Simulation summary

rev-vdW-DF2//r2SCAN+rVV10 run on SiH3(NiPr2) adsorbed on bare amorphous InGaZnO4, coverage 0.86 per nm², intact (remark: not checked against measurements; partly dissociated, with a bond stretched by over 18%; one small patch, and a learned potential made the glass; at best metastable, as a reacted form is lower in r2SCAN+rVV10; a bond of the surface opens) finished: E_ad (negative values indicate attraction to the surface) = -1.39 eV
ωB97M-V/SMD//B3LYP-D4 with 12 explicit outer waters and a learned potential's vibrations run on aqueous conversion of [MoO3(C2H4NO2)(H2O)]⁻ (octahedral, singlet, ligand bound by 1 amine N and 1 carboxyl O) to [MoO3(C2H4NO2)]⁻ (trigonal bipyramidal, singlet, ligand bound by 1 amine N and 1 carboxyl O), balanced by liquid water; ligand, in any protonation state: glycinate (remark: not checked against measurements; unsure by about 10 kJ/mol) finished: ΔG⦵ at 25 °C = 21.0 kJ mol⁻¹
HSE06-D3(BJ) on r2SCAN+rVV10 geometries run on anti-aligned bilayer ZrSe2 under interlayer sliding (initial stacking AbC AcB, final stacking AbC BaC), anion sites in capitals, lowest plane first, at a biaxial strain of +4% (remark: not checked against measurements) finished: change in the electrostatic potential offset (upper vacuum plateau minus lower) = -42.9 mV, switchable 2D polarisation (half the magnitude of the change in vertical dipole per unit area) = 0.190 pC/m
HISS run on monoclinic ZrO2 [P21/c], S on O's site, on the O site with 3 Zr neighbours at a mean 2.09 Å, net spin 0 μB at charge +2 and 1 μB at charge +1 (remark: it has rearranged away from the named sites; one charge is never the lowest (negative U); this method missed its lab check) finished: transition level ε(2+/1+) measured from the VBM = 3.33 eV, transition level ε(2+/1+) measured down from the CBM = 2.80 eV
PBE0-D4//rev-vdW-DF2 run on the sublimation 1/3 Zn3(C6H12NO)3(Me)3(s) → ZnC7H15NO(g) (C6H12NO has SMILES CC([O-])=NC(C)(C)C), molecular crystal, space group P-1, 2 formula units per primitive cell (remark: the same calculation in rev-vdW-DF2 missed its lab check on differences between like compounds) finished: vibrationless sublimation energy Δ_subE at 0 K = 113.9 kJ mol⁻¹, molar enthalpy of sublimation at T = 298 K, taken as the electronic sublimation energy minus 2RT = 108.9 kJ mol⁻¹
r2SCAN run on cubic Si [Fd-3m], stretched along [110], otherwise unconstrained finished: elastic strain energy per atom under a tensile strain of 15% = 187.3 meV/atom, elastic strain energy per atom under a tensile strain of 17.5% = 241.9 meV/atom, elastic strain energy per atom under a tensile strain of 20% = 298.8 meV/atom, elastic strain energy per atom under a tensile strain of 22.5% = 356.3 meV/atom, elastic strain energy per atom under a tensile strain of 25% = 413.1 meV/atom, elastic strain energy per atom under a tensile strain of 27.5% = 469.1 meV/atom
PBEsol on r2SCAN geometries run on ruthenium interstitial in hydrogenated SiCN glass, 21 at.% hydrogen, average of the lowest-energy sites of the cells (remark: not checked against measurements; the glass is a bond-switching model; the guest binds to a flaw of the glass in some cells; this method may prefer other sites) finished: acceptor ionization energy (0/1-) = 1.95 eV
DD-PBE0 run on interstitial O in amorphous In-Ga-Zn oxide (In:Ga:Zn = 4:1:1), at a site where it rests at charge 0 as a peroxide ion, with O bonded to In at 2.10 Å, In at 2.37 Å, and O bonded to In at 2.23 Å, In at 2.28 Å (remark: a learned potential made the glass; not checked against measurements, and a related check on crystals missed; a single hole may be bound too weakly; one site in one model; a lower form of another sort isn't counted) finished: effective correlation energy U_eff = -1.11 eV